Computed values

K incorporated on the In sublattice (K_{In}) in zinc blende InP (each chemical potential set to the energy per atom of the pure element) was studied in r²SCAN+rVV10 with HSE06 band edges + a polaron self-interaction correction (remark: not checked against measurements), where its midgap formation energy equals 2.92 eV and its thermodynamically stable charge state at EF = E_VBM + Eg/2 equals -1 e.
Within r²SCAN+rVV10, Ca-doped tetragonal (P42/nmc) Hf0.5Zr0.5O2 with Ca on 6.25% of cation sites and compensating vacancies on 3.12% of O sites (fully relaxed, single Hf15Zr15Ca2O62 SQS) (remark: the tetragonal cell is distorted, and is tetragonal only on average) is found to have a crystal volume per cation-sublattice site of 33.52 Å³.
Within r²SCAN+rVV10, MeNH2 adsorbed on bare NiAl(110) (molecularly adsorbed at 1.08 per nm²) is found to have a substrate deformation energy E_def,sub of 0.09 eV, an adsorbate preparation energy of 0.02 eV, an interaction energy of adsorbate and substrate frozen in their adsorbed geometries of -1.29 eV and a non-local dispersion part of the adsorption energy of -0.21 eV.
the gas-phase reaction InCl2 → InCl + Cl was studied in r²SCAN-D4//PBE0-D3(BJ) (remark: not checked against measurements), where its bond dissociation enthalpy (BDE) at 298 K equals 202.6 kJ/mol.
An O atom (bonded to 1 In, 1 Ga and 1 Zn at 1.82 to 2.01 Å) in a-InGaZnO4 (cooling rate 3 K/ps) (sample 8, generated by quenching, no defect introduced) was studied in LAK on r²SCAN geometries (remark: such values missed their lab check; a learned potential made the glass), where its ¹⁷O quadrupolar coupling constant C_Q equals 5.31 MHz.
Within PBEsol ΔSCF on r²SCAN+rVV10 geometries, an F atom (bonded to Mo; 2.7 Å above the adsorbate-free surface's top heavy atom) of intact adsorbed MoF6 on bare TiN(100) (coverage 0.86 per nm²) (remark: its lab check passed, but had no case like this) is found to have a BE(F 1s) relative to the Fermi edge with single-line experimental calibration of 683.46 eV.
one Zr atom filling a single Co vacancy 0.7 Å beneath the Si-terminated (111) facet of CoSi2 was studied in BEEF-vdW on rescaled rev-vdW-DF2 geometries (remark: the same calculation in rev-vdW-DF2 missed its lab check on pure metals; the thin clean slab is slightly more stable with its upper planes slid; reference state: a host atom moved far off its site), where its segregation energy ΔE_seg referenced to a like site 3.8 Å beneath the surface (negative values favour this site) equals -1.05 eV.
adsorbed Al(CH3)2Cl on Al-terminated θ-CuAl2(001) was studied in detailed balance with unit sticking on rev-vdW-DF2 (remark: this method missed its lab check on binding energies), where its log10 of the rate constant for desorption in s⁻¹ at 200 °C equals 3.7, its log10 of the rate constant for desorption in s⁻¹ at 300 °C equals 6.0 and its log10 of the rate constant for desorption in s⁻¹ at 400 °C equals 7.6.
aqueous [WO2(HPO4)(OH)2(H2O)]²⁻ (octahedral, singlet, ligand bound by 1 phosphoryl O, protonated at phosphoryl O; ligand, in any protonation state: phosphate) was studied in B3LYP-D4/C-PCM with 12 explicit outer waters, where its mean length of the W–O bonds to the ligand's phosphoryl donors equals 2.120 Å, its average W–O(oxo) bond length equals 1.757 Å, its ⟨r(W–OOH)⟩ equals 1.959 Å, its average W–OH₂ bond length equals 2.356 Å, its number of solute–outer water hydrogen bonds with the solute as donor equals 3 and its number of hydrogen bonds accepted from outer-sphere water molecules equals 10.
Within r²SCAN, an O atom (bonded to 2 In and 2 Zn; 3.45 Å from the defect) at interstitial H (charge -1; as a hydroxyl; nearest metals Zn at 2.2 Å, In at 2.4 Å, Zn at 2.5 Å, In at 2.6 Å and Zn at 2.6 Å) in amorphous In-Zn-O with In:Zn = 1:3 (remark: not checked against measurements; a learned potential made the glass; it may ionize in a larger cell; metals trap two of the electrons, and in HSE06 such forms are almost never as stable as charge +1; includes a lasting rearrangement of the glass; without the cell's charged background, about 0.2 eV higher per unit of positive charge; with the core hole its sign may differ) is found to have an initial-state chemical shift of the O 1s binding energy from its mean in the defect-free film of -0.47 eV and an O 1s binding energy shift in the initial-state approximation, relative to the same atom without the defect of -0.43 eV.
P/IrAl(110) (Al–Ir-terminated surface) (phosphorus coverage of 2.0 nm⁻², most stable position) was studied in rev-vdW-DF2, where its P vibrational frequency (lowest of three modes, frozen lattice) equals 71 cm-1, its P vibrational frequency (second highest of three modes, frozen lattice) equals 243 cm-1 and its wavenumber ν̃ of the highest of three localised phosphorus vibrations in a static lattice equals 364 cm-1.
Within PBE0-D4//rev-vdW-DF2, solid Zr(C15H28N3)(hmds)(NMe2)2 (C15H28N3 has SMILES CN(C)C(=NC1CCCCC1)[N-]C1CCCCC1) (crystalline molecular solid, P-1 symmetry, primitive-cell Z = 2) (remark: the same calculation in rev-vdW-DF2 missed its lab check on differences between like compounds) is found to have a vibrationless sublimation energy Δ_subE at 0 K of 133.0 kJ/mol, a subl. enthalpy (298 K, ΔE_static − 2RT approximation) of 128.1 kJ/mol and a dispersion component (D4) of the static energy of sublimation of 158.8 kJ/mol.
Within transition-state theory on optB88-vdW//r²SCAN+rVV10, the reaction O-H* + HfCp2Cl2 → O-Hf(C5H5)Cl2* + CpH (HfCp2Cl2 = dichlorobis(cyclopentadienyl)hafnium) at a full inhibitor layer of (dimethylamino)trimethylsilane (bound by SiMe3(NMe2) + H* → SiC3H9* + C2H7N; 2.5 per nm²), less one molecule per cell, on a-HfO2 with a surface OH coverage of 6.7 per nm² (1.19 nm² supercell, gas pressure 10 Pa) (remark: not checked against measurements; from a constrained structure, not a true saddle; one patch of a glass that a learned potential made; with estimated vibrations) is found to have a log10(k/s⁻¹) from the adsorbed state at 250 °C of -11.9.
Within HSE06-D3(BJ)//r²SCAN+rVV10, the reaction Al(C2H5)2* + F* + C2H6(g) → Al(C2H5)3* + HF(g) at a top Al atom (originally bonded to 2 O and 2 F) on amorphous Al2O3 with 7.2 F/nm² (1.11 nm² surface cell) (remark: not checked against measurements; a state may be metastable; one patch of a glass that a learned potential made; the surface is metastable, as it has a lower form) is found to have a ΔE_rxn for the ligand-uptake step of 3.39 eV.
Within B2GP-PLYP-D3(BJ)//ωB97X-D3(BJ), gaseous GaCl(NMe2)2 (name: chlorobis(dimethylamido)gallium) (remark: not checked against measurements) is found to have an adiabatic ionization potential of 7.79 eV, an AEA of 0.55 eV and a first VDE of the corresponding monoanion of 1.84 eV.
Within PBE0-D3(BJ)//ωB97X-D3(BJ), the gas-phase electron-impact dissociative ionization PtI2 + e⁻ → I⁺ + PtI + 2e⁻ (remark: not checked against measurements; includes a large, rough spin-orbit shift) is found to have a 0 K thermochemical limit for the reaction of 13.05 eV.